{"formula": "VTiHf2N4", "sg": "R-3m, rhombohedral", "case": "(11-20) slab, 4.6 Å thick", "xc": "PBEsol", "calculated E_gap [eV]": 0.00}
{"formula": "Sn2Cu2La3", "sg": "Immm, orthorhombic", "case": "(100) slab, 6.6 Å thick", "xc": "PBEsol", "E_vac − EF [eV]": 3.40}
{"formula": "MoLa2O6", "sg": "P2_1/c, monoclinic", "case": "Cr_Mo, substitution level 1/4", "xc": "r2SCAN-L", "remark": "doubtful: it includes the strain energy of another functional's geometry", "substitution energy E_sub [eV]": 2.47}
{"formula": "TiP2S6", "sg": "R3, rhombohedral", "case": "nanosheet, 2-layer", "xc": "HSE06+D3", "avg. NN distance rNN [Å]": 2.067, "geometric thickness (center to center of the outermost atoms) [Å]": 9.835, "mean interlayer distance [Å]": 6.623}
{"formula": "Ni4ScLa", "sg": "F-43m, cubic", "case": "neutral Sc_La, 24-atom host supercell", "xc": "r2SCAN+rVV10", "D(E) averaged from about 0.4 eV below to about 0.4 eV above EF [states/eV per atom]": 0.697}
{"formula": "Fe2Si (diiron silicide)", "sg": "P-3m1, trigonal", "case": "Cd_Si, substitution level 1/12", "xc": "BEEF-vdW", "D(E) averaged from about 0.4 eV below to about 0.4 eV above EF [states/eV per atom]": 0.742, "spin polarization P close to the Fermi level [%]": 19.94, "total magnetization of the cell [μ_B]": 23.82, "largest local magnetic moment (spin contribution) [μ_B]": 2.496}
{"formula": "CdAs2", "sg": "I4122", "experiment": "band gap 1.0 eV (tetragonal)", "xc": "DSH", "calculated maximum gap around the Fermi energy [eV]": 0.927, "calculated HOMO-LUMO energy gap ΔEHL [eV]": 0.927}
{"formula": "CrSi2", "sg": "Fddd", "case": "(010) surface, 9.5 Å film", "xc": "HSE06", "remark": "doubtful", "magnetic moment per atom [μ_B/atom]": 0.27}
{"formula": "AlN (aluminum nitride)", "sg": "R3m, rhombohedral", "case": "neutral V_N (site 1 of 5), 70-atom simulation cell, N-rich chemical potentials", "xc": "PBEsol", "formation energy [eV]": 5.94}
{"formula": "BiAu3Na2RbSb", "sg": "R3m, rhombohedral", "xc": "SOGGA11", "remark": "doubtful: the gap is so narrow that the bands may be inverted", "CBM effective mass [m_0]": 0.19}
{"formula": "In2GaTe3", "sg": "I4/mmm", "case": "(100) surface, 4.3 Å film", "xc": "LDA", "D(E) averaged from about 0.2 eV below to about 0.2 eV above EF [states/eV per atom]": 0.413}
{"formula": "Ti2ScKO6", "sg": "C2/c, monoclinic", "case": "(001) slab, 8.8 Å thick", "xc": "r2SCAN", "IP [eV]": 6.12}
{"formula": "La4Al3O10", "sg": "I4/mmm", "xc": "r2SCAN", "lattice parameter along the a axis [Å]": 3.778, "c lattice constant [Å]": 27.77}
{"formula": "Ba2Se3", "sg": "I4_1md, tetragonal", "case": "(110) slab, 12.8 Å thick", "xc": "HSE06", "calculated E_gap [eV]": 2.05}
{"formula": "InKBr3", "sg": "P-3, trigonal", "case": "Si_In (site 2 of 2), substitution level 1/8", "xc": "PBEsol", "substitution energy E_sub [eV]": 1.80}
{"formula": "Ni2SnTe2", "sg": "P63/mmc", "case": "sheet, 1 layer", "xc": "HSE06+D3(BJ)", "remark": "doubtful: it includes the strain energy of another functional's geometry", "E_form [eV atom⁻¹]": -0.23}
{"formula": "CaO2 (calcium peroxide)", "sg": "Pna2_1, orthorhombic", "case": "(100) slab, 7.0 Å thick", "xc": "r2SCAN", "E_vac − E_CBM [eV]": 1.30}
{"formula": "In5Ir2Ba", "sg": "Immm, orthorhombic", "xc": "r2SCAN+rVV10+SOC", "remark": "doubtful: it includes the strain energy of another functional's geometry", "E_form [eV atom⁻¹]": -0.41}
{"formula": "Zn2Au3AgPd4", "sg": "Amm2, orthorhombic", "xc": "PET-OMAD-S (machine-learned potential)", "shear modulus (VRH average) [GPa]": 46.58, "polycrystalline Young's modulus (Hill) [GPa]": 127.4, "largest normal-mode wavenumber at the simulation cell's Brillouin-zone center [cm-1]": 223.1, "energy relative to the composition-weighted average of Pd2Au2Zn and Pd2Ag2Zn in their I4/mmm forms [meV/atom]": -8.624, "VRH Poisson's ratio": 0.368, "vL (polycrystal) [km/s]": 4.014}
{"formula": "In2MgSr2", "sg": "P4/mbm, tetragonal", "case": "(100) slab, 11.9 Å thick", "xc": "HSE06", "remark": "doubtful: it includes the strain energy of another functional's geometry", "E_surf [J m⁻²]": 0.60}
{"formula": "Al2Cu4NiTi", "sg": "Pmmm, orthorhombic", "xc": "PBEsol", "D(E) averaged from about 0.4 eV below to about 0.4 eV above EF [states/eV per atom]": 0.579}
{"formula": "Al2Cu4TiSc", "sg": "P4/mmm, tetragonal", "case": "Hg_Al (14-fold site), substitution level 1/8", "xc": "r2SCAN+SOC", "D(E) averaged from about 0.4 eV below to about 0.4 eV above EF [states/eV per atom]": 0.324}
{"formula": "ZnVSrF6", "sg": "P312, trigonal", "case": "(11-20) slab, 10.8 Å thick", "xc": "vdW-DF-cx", "magnetic moment per atom [μ_B/atom]": 0.33}
{"formula": "SnInAg", "sg": "F-43m, cubic", "case": "(110) slab, 11.7 Å thick", "xc": "WC", "E_surf [J m⁻²]": 0.69}
{"formula": "Ir2Co5", "sg": "R-3m", "case": "(11-20) surface, 6.5 Å film", "xc": "PBEsol", "E_vac − EF [eV]": 4.66}
{"formula": "BiSn3Rh4Sr2", "sg": "P-4m2, tetragonal", "case": "neutral V_Sr, 30-atom supercell, elemental reference states", "xc": "r2SCAN", "formation energy [eV]": 3.49}
{"formula": "WIr3", "case": "(100) film, about 9 Å thick ({0001} on the underlying hexagonal axes), with Co for the outermost Ir", "xc": "HSE06", "remark": "doubtful", "E_vac − EF [eV]": 4.52}
{"formula": "Sn2ZnCdRb4", "sg": "C2/m, monoclinic", "xc": "PBEsol", "E_form [eV atom⁻¹]": -0.17}
{"formula": "Ga3TeSeS", "sg": "Cm, monoclinic", "case": "nanosheet, 1L nanosheet", "xc": "MS1", "calculated E_gap [eV]": 1.74}
{"formula": "Li3RhH4", "sg": "Cmcm", "case": "neutral H vacancy (site 2 of 2), 48-atom cell, from the pure elements", "xc": "LDA", "remark": "doubtful: it includes the strain energy of another functional's geometry", "formation energy [eV]": 1.77}
{"formula": "Ga3In2P5", "sg": "I-4m2, tetragonal", "case": "(100) slab, 7.9 Å thick", "xc": "r2SCAN", "E_vac − E_CBM [eV]": 4.00}
{"formula": "ZrAg3KSe2S2", "sg": "Cmm2, orthorhombic", "xc": "HSE06", "energy relative to the composition-weighted average of KAg3ZrSe4 and KAg3ZrS4 in their P-43m forms [meV/atom]": -3.55}